formula; system; functional; remark; minimum Ni-Mo distance from the solute [angstrom]; minimum Ni-Ti distance from the solute [angstrom]; Bader charge on the Ni solute atom [e]; local magnetic moment of the Ni solute from Hirshfeld analysis [μ_B]; atomic volume of the Ni solute (Voronoi) [Å^3]
Ni at the Mo(110)/TiN(001) coincidence interface; most stable site, one solute atom per 0.84 nm², matched at 12:10 surface cells, rotated by 26.2°, TiN strained by -1.9% and -4.1%; r2SCAN; an idealized interface, with no sites tried inside the TiN; 2.42; 2.55; -0.99; 0.00; 13.0